DFT results

r2SCAN predicts that intermetallic TiGa6 (space group P63/mmc) has an interband ε2 (3 eV) of 21 and an interband ε2 (5 eV) of 9.6.
r2SCAN+rVV10 predicts that the thallium tin iodide Tl2SnI4 (space group Cmmm) has an electron mass (along c) of 0.29 m_e, an electron mass (along a) of 0.67 m_e and an electron mass (along b) of 0.89 m_e.